DFT results

| formula | space group | case | theory | remark | result |
|---|---|---|---|---|---|
| (101)-oriented alpha-cristobalite SiO₂ with a silanol number of 4.9 OH/nm2 (all single silanols) | - | reaction O-Sc(C5H5)2* + H2O → O-Sc(C5H5)(OH)* + CpH (co-reactant's ligand exchange; following O-H* + ScCp3 → O-Sc(C5H5)2* + CpH; the grafted Sc is bonded to one O and one OH of the surface), 1.63 nm² cell | r2SCAN+rVV10 | - | change in zero-point energy from the adsorbed initial state to the transition state -0.16 eV; vibrational zero-point contribution to the saddle-point energy relative to the reactants at infinite separation -0.07 eV; zero-point energy correction to the reaction energy (separated reactants to separated products) 0.00 eV |
| reaction Ru(dmbd)(CO)3* → Ru(dmbd)(CO)2* + CO* on Ru(10-15) precovered with 1.2 dmbd per nm² | - | 1.69 nm² cell, dmbd: 2,3-dimethylbutadiene | harmonic transition-state theory on RPBE//rev-vdW-DF2 | an adsorbed state may be short-lived; only an estimate, as no saddle converged; may be too fast, as any rise to the separated fragments isn't counted | log10 of the forward rate constant in s⁻¹ at 200 °C 13.0; log10 of the forward rate constant in s⁻¹ at 300 °C 13.1; log10 of the forward rate constant in s⁻¹ at 400 °C 13.0 |
| unmodified RuAl (110) surface | - | ordered monolayer of the alkyne C20H38 (R-C≡CH → RCC* + ½ H2, R = octadecyl), 5.32 molecules per nm², 2 per cell | optB88-vdW on rev-vdW-DF2 geometries | this kind of calculation missed its lab check; r2SCAN+rVV10's magnetism here may be an artefact; such changes were mostly too negative; noisy by about 0.05 eV | work function change upon coating -1.18 eV |
| H-terminated Si(110) (one H per surface Si atom) | - | ordered monolayer of the alkyne C10H18 (Si-H* + R-C≡CH → Si-CH=CHR*, R = octyl) | BEEF-vdW on rev-vdW-DF2 geometries | not checked against measurements; a small difference, which magnifies errors | ΔE per added molecule (3.19 → 4.79 molecules/nm², ΔE < 0 favorable) -2.3 eV |
| the gas-phase ion-pair formation e⁻ + PtMe3(NH2) → PtMe3⁺ + NH2⁻ + e⁻ | - | - | ωB97M-V//ωB97X-D3(BJ) | not checked against measurements | thermodynamic threshold energy at 0 K 8.45 eV |
| pristine (111) facet of Ni | - | ordered monolayer of the amine C12H27N (R-NH2 → RNH2*, R = dodecyl), 5.5 molecules per nm², 2 per cell | rev-vdW-DF2 | this kind of calculation missed its lab check; such changes were mostly too negative | work function change upon coating -3.43 eV |
| ordered Ga₀.₂₅Al₀.₇₅P | P-43m | Ca dopant on a Ga site, an ordered alloy | DFT-HSE06 | not converged with the cell's size; not checked against measurements | ZPL position for electron capture by a center of charge 0 1.93 eV; lattice reorganization energy λ (e⁻ capture, initial q = 0) 0.26 eV; mean phonon energy ħω for electron capture at q = 0 35 meV; lower bound on the HR factor for electron capture at charge 0 7.4; classical barrier for electron capture by multiphonon emission at a center of charge 0 2.66 eV; peak photon energy emitted if electron capture by the 0 charge state is radiative 1.67 eV |
| the reaction Al(acac)(CH3)* → Al(CH3)* + acac* on Al-terminated Ni2Al3(10-11) | - | acac: acetylacetonate | r2SCAN+rVV10//rev-vdW-DF2 | this method puts whole depositions too far uphill | ΔE of reaction with adsorbates at infinite separation 0.21 eV |
| wurtzite aluminium nitride | - | S–vacancy complex (S_N–V_Al), charge +1, spin 3/2, about Cs symmetry, nucleus: Al with 4 N at 1.88 to 1.90 Å, 1.88 Å from the atom with the most spin | DD-PBE0 on HSE06 geometries | the ground state is unsure; the isotropic part lacks core polarization | ²⁷Al Fermi contact coupling A_iso -9.32 MHz; b(²⁷Al) = (A_∥ − A_iso)/2 0.30 MHz |
| WCl₅ adsorbate on a hydroxylated Y₂O₃(111) surface (bixbyite structure) with a bridging OH coverage of 3.1 per nm² | - | coverage 0.52 per nm², intact | ωB97M-V//r2SCAN+rVV10 | not checked against measurements; at best metastable, as a reacted form is lower in r2SCAN+rVV10; a bond of the surface opens | E_ad (negative values indicate attraction to the surface) -4.29 eV |
| amorphous Ga-Zn oxide (Ga:Zn = 1:2) | - | O atom (neighbours Zn at 1.89 Å (which has 4 O), Zn at 1.92 Å (4 O), Zn at 2.00 Å (4 O), Zn at 2.13 Å (3 O); 3.31 Å from the defect) at an O vacancy (charge 0; the missing O was bonded to 1 Ga and 2 Zn; nearest metals Zn at 1.6 Å, Zn at 1.6 Å, Ga at 1.6 Å, Zn at 3.3 Å and Zn at 3.4 Å) | r2SCAN with a full core hole | such values missed their lab check; a learned potential made the glass | ΔE_onset (O K-edge XAS, relative to the same atom without the defect) 0.31 eV; O K-edge XAS spectral centroid relative to that of the same atom in the absence of the defect 0.11 eV |
| vanadium disilicide | P6₂22 | free-standing (10-11) slab, 1.07 nm thick,, 23 atomic layers, both faces Si-terminated and cut 0.60 Å above the next Si layer | DFT-r2SCAN | not checked against measurements; magnetic here, unlike the bulk, perhaps spuriously | per-atom excess energy E_exc vs. bulk (0 K, extra atoms vs. diamond Si) 0.320 eV/atom; surface energy per nominal area at 0 K (excess atoms referenced to diamond-cubic Si) 2.20 J/m2 |
| H₃O⁺-assisted cleavage of the Si-Si bond in the silicon model cluster SiH(SiH₃)(OH)-SiH₃ by HF in water | - | 3 further explicit waters, etchant at 1 mol/L, its parts already together, associative path | B3LYP-D4/C-PCM | this method missed its lab check | ΔG at 25 °C from the lower to the upper of the two points defining the ωB97M-V barrier 126.0 kJ/mol |
| bare (10-10) facet of hexagonal wurtzite ZnO | - | surface Zn atom (bonded to 3 O, and to F of the adsorbate; 0.2 Å above the adsorbate-free surface's top heavy atom; one of 2 alike) beside reacted ClF3 (split into ClF2 (on O and Zn) and F (on Zn)), coverage 0.75 per nm² | r2SCAN on r2SCAN+rVV10 geometries | other products may be lower | Bader atomic charge q(Zn) in the electronic ground state 1.38 e; atoms-in-molecules (AIM) charge on Zn with the core vacancy present and its charge counted 1.95 e; difference between the highest and lowest initial-state Zn 2p3/2 shifts of like atoms 0.12 eV |
| the reaction SiHCl3* → SiHCl2* + Cl* on Si-terminated C54-TiSi2(111) precovered with 4.4 CH3CH(CH3)O per nm² | - | 1.36 nm² cell | rev-vdW-DF2 | this method missed its lab check on clean surfaces' barriers; the surface itself rearranges; the layer rearranges into a lower form than its reference; the layer has a lower arrangement that the search missed; counts from the reactant's rearranged layer; the search may have missed a lower arrangement of the layer; the barrier may be too low, as DFT didn't follow the whole path; a lower path may have been missed | activation barrier relative to the adsorbed reactant 1.72 eV |
| wurtzite beryllium monoxide | - | interstitial Hf diffusion, path: the lowest for long-range travel within one plane, charge +2 | DFT-PBEsol | a rival form or path lies close; not checked against measurements | activation volume for migration (positive when the barrier increases with pressure) 3.8 Å^3; strain derivative of the migration barrier for biaxial strain in the (001) plane (tensile positive) -166 meV/%; lower limit over orientations of the slope of hopping barrier versus tensile strain, uniaxial loading along [100] -158 meV/%; highest change in migration barrier per unit tensile strain over all orientations, uniaxial stress along [100] 60 meV/% |
| the reactant complex of the gas-phase abstraction Al(CH3CH(CH3)O)(CH3)2 + CF3 → Al(CH3C(CH3)O)(CH3)2 + CHF3 | - | doublet | r2SCAN-D4//ωB97X-D3(BJ) | not checked against measurements | H(298 K) − ΣH(free reactants, 298 K) -18.6 kJ/mol |
| the gas-phase protolysis Al(CH3O)F2 + CH3OH → Al(CH3O)2F + HF | - | - | ωB97X-D3(BJ) | - | S(products) − S(reactants) at 298 K and 1 bar -17.5 J/(mol K); ZPE correction to ΔH_rxn -6.2 kJ/mol |
| the third transition state in the aqueous cleavage of the Si-O bond of Si(OH)3-OC2H5 (a cluster model of deposited SiO2) by water | - | 3 further explicit waters, in pure water, associative path; at this point: 2 H transfers | B3LYP-D4/C-PCM | - | Si(central)–O(leaving) bond length 1.796 Å; abs(ν_imag) 699 1/cm |
| interstitial O near the interface of amorphous Al2O3 on amorphous SiO2 | - | 0.1 Å into the amorphous SiO2 from interface 2, bonded to 1 Al + 1 O at charge +1, bonded to 3 Al at charge -2 | DFT-HSE06 | one site in one model; a metastable level; this method missed its lab check; includes rebonding | offset ΔQ of the potential energy minima in the configuration coordinate diagram, 0/-1 10.8 amu^½ Å |
| SiO2 on Si(001) under 1.5% biaxial tension | - | Si vacancy (charge 0; 2.1 Å into the Si from the interface; nearest its centre are Si at 0.8 Å, Si at 2.1 Å and O at 2.2 Å) in a stack | PBEsol on HSE06 geometries | atoms' shifts narrowly missed their lab check; one small model of the interface; atoms move off their sites | defect-induced initial-state Si 2p CLS of a single atom at 3.4 Å from the centre of the defect 0.13 eV; defect-induced initial-state Si 2p CLS of a single atom at 3.6 Å from the centre of the defect -0.05 eV; defect-induced Si 2p core-level binding energy shift (initial-state approximation, single atom at 3.7 Å from the defect centre, lower-valued of 2 groups there) 0.02 eV; initial-state Si 2p core-level shift (CLS) in binding energy due to the defect for a single atom at 3.7 Å from its centre (higher in value of 2 inequivalent sites there) 0.33 eV; defect-induced Si 2p core-level binding energy shift (initial-state approximation, single atom at 3.8 Å from the defect centre, lower-valued of 2 groups there) -0.06 eV; initial-state Si 2p core-level shift (CLS) in binding energy due to the defect for a single atom at 3.8 Å from its centre (higher in value of 2 inequivalent sites there) 0.56 eV |
| pristine (110) surface of rutile TiO₂ | - | ordered monolayer of the alcohol C4H10O (R-OH → RO* + H*, R = butyl, H* on a surface anion), 5.23 molecules per nm², 2 per cell | rev-vdW-DF2 | this kind of calculation missed its lab check; sensitive to the slab's thickness; such changes were mostly too negative; not every molecule is bonded to the surface; protons moved, so the layer isn't quite the equation's product | surface-dipole contribution to the work function change on coating (vacuum-level step, no band bending) -1.82 eV |
| zincblende indium monophosphide | F-43m | P–P complex (P_In–P_In), charge 0, atom: P with 3 In at 2.52 to 2.53 Å, 2.2 Å from the defect | HSE06 ΔSCF on r2SCAN geometries | such values missed their lab check, which had only other elements; one k-point can split like atoms by about 0.3 eV | ΔBE(P 2p) vs. defect-free bulk -0.60 eV |
| hydroxyl-covered monoclinic HfO₂(-111) with OH densities of 2.3 nm⁻² (terminal) and 2.3 nm⁻² (bridging) | - | C atom (in C5O5W; bonded to O and W; C-O 1.15 Å, C-W 1.97 Å) of the adsorbed product of the step W(CO)6 → W(CO)5* + CO, coverage 0.76 per nm² | r2SCAN on r2SCAN+rVV10 geometries | the product may have lower forms | Bader atomic charge q(C) in the electronic ground state 0.81 e; atoms-in-molecules (AIM) charge on C with the core vacancy present and its charge counted 0.23 e; Bader electrons gained by the adsorbate upon core-hole creation (overestimates the charge transfer) 0.16 |
| transition state of the gas-phase protolysis Ir(cod)Cp + HCOOH → Ir(HCOO)(cod) + CpH | - | singlet path; cod: 1,5-cyclooctadiene | ωB97X-D3(BJ) | - | imaginary-mode wavenumber (magnitude) 1578 1/cm; total Hirshfeld charge of the reactant 1 fragment 0.06 e |
| hafnium(III) nitride | Fm-3m | vacancy-mediated Os diffusion, on Hf's site, paired with a vacancy of Hf | optB86b-vdW on r2SCAN geometries | not checked against measurements | binding energy of the solute–vacancy pair (positive values mean binding) 0.30 eV |
| ClF₃ adsorbed on monolayer WSe₂ (freestanding) | - | coverage 0.66 per nm², intact | r2SCAN+rVV10 | - | length of the shortest adsorbate-to-surface Cl-Se bond 2.83 Å; largest change in d(Cl–F) from the free to the adsorbed molecule 0.054 Å |
| bare α-Al2O3(0001) | - | reaction AlCl3(py)* + 3 H* (on O) → Al vacancy holding 3 H + AlCl3(py)(g) (py = pyridine) at a top Al atom (originally bonded to 3 O), 1.37 nm² cell | RPBE//r2SCAN+rVV10 | not checked against measurements; a state may be metastable | E_des of the etch product 1.04 eV |
| ordered Hf₀.₅Zr₀.₅O₂ | Pc | F–La complex (F_O–La_Zr), polar orthorhombic phase, Hf and Zr in alternate (001) planes, charge +1, spin 1/2, on the O site with 2 Hf and 1 Zr at a mean 2.11 Å, about C1 symmetry, nucleus: La with 7 O at 2.29 to 2.94 Å and 1 F at 2.47 Å, part of the defect, 2.32 Å from the atom with the most spin | r2SCAN on HSE06 geometries | a lower, rearranged state exists | spin density integrated over the atom's Voronoi cell 0.034 electrons |
| bilayer of PtSSe (Se-Pt-S from the bottom) on PtSSe (S-Pt-Se from the bottom) sliding from AbC AcB to AbC BaC stacking | - | sites lettered from the bottom, anions in capitals | rev-vdW-DF2 | the same calculation in r2SCAN+rVV10 missed its lab check; sensitive to the choice of valence shells | width of a shear domain wall in the Frenkel–Kontorova model 2.97 nm |
| AlH(CH₃) adsorbed on the CH₃-precovered (7.8 nm⁻²), Al/Ir-terminated IrAl(110) surface | - | 1.02 nm² cell | RPBE//rev-vdW-DF2 | the same calculation in rev-vdW-DF2 missed its lab check on clean surfaces; the surface itself rearranges; the layer rearranges into a higher form than its reference, and a lower one may exist | formation energy relative to Al(s) and CH₄(g) 0.96 eV |
| interstitial Ru in amorphous La₂Hf₂O₇ | - | charge -1, mean over cells' lowest sites | DFT-r2SCAN | a learned potential made the glass | electrons lost by Ru according to Bader charge analysis -0.32 e; total magnetization 1 μ_B |